Simulation summary

r2SCAN with HSE06 band edges run on calcium magnesium pyrophosphate (CaMgP2O7) (space group P-1, #2), O self-interstitial, Δμ at the growth limit of lowest defect ΔHf finished: energy of formation for net charge +2 with the electron chemical potential at the VBM = 1.60 eV, energy of formation for net charge +1 with the electron chemical potential at the VBM = 2.29 eV, energy of formation for net charge 0 with the electron chemical potential at the VBM = 3.21 eV, energy of formation for net charge -1 with the electron chemical potential at the VBM = 5.92 eV, energy of formation for net charge -2 with the electron chemical potential at the VBM = 8.96 eV